Simulation summary

O/Sc(0001) adsorption system; r2SCAN (our DFT code, four layers); adsorption energy E_ads of O at 1/4 monolayer -6.84 eV; ΔWF at 1/4 ML coverage -0.037 eV
atomic oxygen on a Co monolayer on Ni/Co(0001) at a strain of +1%; r2SCAN (our DFT code, four layers); adsorption energy E_ads of O at 1/4 monolayer -2.98 eV; O adsorption energy (θ = 1/4 → 1/2 ML) -1.91 eV; ΔWF at 1/4 ML coverage 0.29 eV; out-of-plane O vibration frequency at 1/4 monolayer 478 cm^-1
O adlayer on a monolayer Re film on Ru(0001) under an imposed strain of +3%; PET-MAD (a learned potential); adsorption energy E_ads of O at 1/4 monolayer -4.65 eV; O adsorption energy (θ = 1/4 → 1/2 ML) -4.61 eV; adsorption energy of oxygen on increasing the coverage from 1/2 to 1 ML -3.89 eV; out-of-plane O vibration frequency at 1/4 monolayer 529 cm^-1
chemisorbed oxygen on Hf(0001) with -4% lattice strain; PET-MAD (a learned potential); adsorption energy E_ads of O at 1/4 monolayer -7.14 eV; O adsorption energy (θ = 1/4 → 1/2 ML) -6.78 eV; adsorption energy of oxygen on increasing the coverage from 1/2 to 1 ML -6.35 eV; out-of-plane O vibration frequency at 1/4 monolayer 495 cm^-1
chemisorbed O on 1 ML Zn/Re(0001); the mean of r2SCAN and BEEF-vdW; adsorption energy E_ads of O at 1/4 monolayer -1.98 eV; O adsorption energy (θ = 1/4 → 1/2 ML) -1.64 eV; adsorption energy of oxygen on increasing the coverage from 1/2 to 1 ML 0.252 eV; ΔWF at 1/4 ML coverage 0.68 eV; out-of-plane O vibration frequency at 1/4 monolayer 389 cm^-1; energy to exchange the top two layers with adsorbed oxygen 0.35 eV/atom
O-covered Pt monolayer on Pt/Os(0001) under a strain of +4%; r2SCAN (VASP, free layers: 2, k points: 12, layers: 4, spin orbit: False); adsorption energy E_ads of O at 1/4 monolayer -1.22 eV; O adsorption energy (θ = 1/4 → 1/2 ML) -0.83 eV; ΔWF at 1/4 ML coverage 0.16 eV; out-of-plane O vibration frequency at 1/4 monolayer 444 cm^-1
chemisorbed oxygen on Nb(110) with +7.5% lattice strain; PET-MAD (a learned potential); adsorption energy E_ads of O at 1/4 monolayer -6.14 eV; O adsorption energy (θ = 1/4 → 1/2 ML) -5.89 eV; adsorption energy of oxygen on increasing the coverage from 1/2 to 1 ML -5.24 eV; out-of-plane O vibration frequency at 1/4 monolayer 457 cm^-1
O/Pt(1 ML)/Os/Ti(0001) (ε = +4%); PET-MAD (a learned potential); adsorption energy E_ads of O at 1/4 monolayer -2.60 eV; O adsorption energy (θ = 1/4 → 1/2 ML) -1.95 eV; adsorption energy of oxygen on increasing the coverage from 1/2 to 1 ML -0.817 eV; out-of-plane O vibration frequency at 1/4 monolayer 337 cm^-1
chemisorbed O on 1 ML Cu/Ru(0001); PET-MAD (a learned potential); adsorption energy E_ads of O at 1/4 monolayer -2.83 eV; O adsorption energy (θ = 1/4 → 1/2 ML) -1.90 eV; adsorption energy of oxygen on increasing the coverage from 1/2 to 1 ML -0.459 eV; out-of-plane O vibration frequency at 1/4 monolayer 388 cm^-1
chemisorbed O on 1 ML Al/Ir(111); PET-MAD (a learned potential); adsorption energy E_ads of O at 1/4 monolayer -5.16 eV; O adsorption energy (θ = 1/4 → 1/2 ML) -5.67 eV; adsorption energy of oxygen on increasing the coverage from 1/2 to 1 ML -6.26 eV; out-of-plane O vibration frequency at 1/4 monolayer 488 cm^-1
chemisorbed oxygen on Re(0001) with +3.6% lattice strain; PET-MAD (a learned potential); adsorption energy E_ads of O at 1/4 monolayer -5.19 eV; O adsorption energy (θ = 1/4 → 1/2 ML) -4.94 eV; adsorption energy of oxygen on increasing the coverage from 1/2 to 1 ML -4.01 eV; out-of-plane O vibration frequency at 1/4 monolayer 522 cm^-1
O adlayer on a monolayer Cd film on Au(111) under an imposed strain of +10.5%; PET-MAD (a learned potential); adsorption energy E_ads of O at 1/4 monolayer -2.77 eV; O adsorption energy (θ = 1/4 → 1/2 ML) -2.58 eV; adsorption energy of oxygen on increasing the coverage from 1/2 to 1 ML -0.799 eV; out-of-plane O vibration frequency at 1/4 monolayer 295 cm^-1
O-covered Cu monolayer on Cu/Ni(111) under a strain of +1.7%; BEEF-vdW (Quantum ESPRESSO); adsorption energy E_ads of O at 1/4 monolayer -1.37 eV; ΔWF at 1/4 ML coverage 0.91 eV; out-of-plane O vibration frequency at 1/4 monolayer 443 cm^-1
oxygen on W(110) at +4% strain; r2SCAN (VASP); adsorption energy E_ads of O at 1/4 monolayer -4.37 eV; O adsorption energy (θ = 1/4 → 1/2 ML) -4.35 eV; ΔWF at 1/4 ML coverage -0.08 eV; out-of-plane O vibration frequency at 1/4 monolayer 493 cm^-1
O adlayer on a monolayer Rh film on Os(0001) under an imposed strain of +1.6%; r2SCAN (VASP); adsorption energy E_ads of O at 1/4 monolayer -2.05 eV; O adsorption energy (θ = 1/4 → 1/2 ML) -1.55 eV; adsorption energy of oxygen on increasing the coverage from 1/2 to 1 ML -0.707 eV; ΔWF at 1/4 ML coverage 0.51 eV; out-of-plane O vibration frequency at 1/4 monolayer 448 cm^-1
O/Ni(1 ML)/Zn/Cu(111) (ε = -2%); PET-MAD (a learned potential); adsorption energy E_ads of O at 1/4 monolayer -3.53 eV; O adsorption energy (θ = 1/4 → 1/2 ML) -2.52 eV; adsorption energy of oxygen on increasing the coverage from 1/2 to 1 ML -0.843 eV; out-of-plane O vibration frequency at 1/4 monolayer 543 cm^-1
O adlayer on a monolayer Pd film on Pt(111) under an imposed strain of -4.8%; PET-MAD (a learned potential); adsorption energy E_ads of O at 1/4 monolayer -2.12 eV; O adsorption energy (θ = 1/4 → 1/2 ML) -1.20 eV; adsorption energy of oxygen on increasing the coverage from 1/2 to 1 ML 0.427 eV; out-of-plane O vibration frequency at 1/4 monolayer 502 cm^-1
chemisorbed O on 1 ML Al/W(110); PET-MAD (a learned potential); adsorption energy E_ads of O at 1/4 monolayer -5.41 eV; O adsorption energy (θ = 1/4 → 1/2 ML) -5.17 eV; adsorption energy of oxygen on increasing the coverage from 1/2 to 1 ML -6.15 eV; out-of-plane O vibration frequency at 1/4 monolayer 359 cm^-1
O adlayer on a monolayer Pd film on Ag(111) under an imposed strain of -3%; PET-MAD (a learned potential); adsorption energy E_ads of O at 1/4 monolayer -2.20 eV; O adsorption energy (θ = 1/4 → 1/2 ML) -1.48 eV; adsorption energy of oxygen on increasing the coverage from 1/2 to 1 ML -0.124 eV; out-of-plane O vibration frequency at 1/4 monolayer 429 cm^-1
atomic oxygen on a Be monolayer on Co/Be(0001) at a strain of +4%; r2SCAN (VASP, free layers: 2, k points: 12, layers: 4); adsorption energy E_ads of O at 1/4 monolayer -4.44 eV; O adsorption energy (θ = 1/4 → 1/2 ML) -4.52 eV; adsorption energy of oxygen on increasing the coverage from 1/2 to 1 ML -3.42 eV; out-of-plane O vibration frequency at 1/4 monolayer 475 cm^-1
O adlayer on a monolayer Al film on Ti(0001) under an imposed strain of +3%; PET-MAD (a learned potential); adsorption energy E_ads of O at 1/4 monolayer -5.46 eV; O adsorption energy (θ = 1/4 → 1/2 ML) -5.73 eV; adsorption energy of oxygen on increasing the coverage from 1/2 to 1 ML -6.32 eV; out-of-plane O vibration frequency at 1/4 monolayer 277 cm^-1
oxygen on Al(111) at -2.5% strain; HSE06 (our DFT code); adsorption energy E_ads of O at 1/4 monolayer -4.28 eV; O adsorption energy (θ = 1/4 → 1/2 ML) -4.57 eV; adsorption energy of oxygen on increasing the coverage from 1/2 to 1 ML -4.78 eV; ΔWF at 1/4 ML coverage 0.39 eV
oxygen on Tc(0001) at -1.5% strain; the mean of r2SCAN and BEEF-vdW; adsorption energy E_ads of O at 1/4 monolayer -3.51 eV; O adsorption energy (θ = 1/4 → 1/2 ML) -3.26 eV; adsorption energy of oxygen on increasing the coverage from 1/2 to 1 ML -2.71 eV; ΔWF at 1/4 ML coverage 0.38 eV; out-of-plane O vibration frequency at 1/4 monolayer 524 cm^-1; energy to exchange the top two layers with adsorbed oxygen 0.00 eV/atom
O adlayer on a monolayer Rh film on Cu(111) under an imposed strain of +1.5%; PET-MAD (a learned potential); adsorption energy E_ads of O at 1/4 monolayer -2.94 eV; O adsorption energy (θ = 1/4 → 1/2 ML) -2.15 eV; adsorption energy of oxygen on increasing the coverage from 1/2 to 1 ML -0.53 eV; out-of-plane O vibration frequency at 1/4 monolayer 570 cm^-1